When an ordered monolayer of the silanetriol C11H27NO3Si (O-H* + R-Si(OH)3 → O-Si(OH)2R* + H2O, R = 11-aminoundecyl) on surface-hydroxylated alpha-Al2O3(0001) with bridged OH groups at an areal density of 15.3 nm⁻² is calculated with optB88-vdW on rev-vdW-DF2 geometries (remark: not checked against measurements; the silanes aren't cross-linked; a small difference, which magnifies errors), the grafting energy per additional molecule between grafting densities of 3.41 and 5.11 nm⁻² (negative = favourable) is -0.5 eV.
We ran rev-vdW-DF2 on an ordered monolayer of the silanetriol C12H28O3Si (O-H* + R-Si(OH)3 → O-Si(OH)2R* + H2O, R = dodecyl) on hydroxylated rutile SnO2(110), with 4.7 terminal OH and 4.7 bridging OH per nm² (remark: not checked against measurements; sensitive to the slab's thickness; the silanes aren't cross-linked; a small difference, which magnifies errors; at one density or more, includes a rearrangement of the surface) and found that its grafting energy per additional molecule between grafting densities of 3.11 and 4.66 nm⁻² (negative = favourable) is -0.6 eV.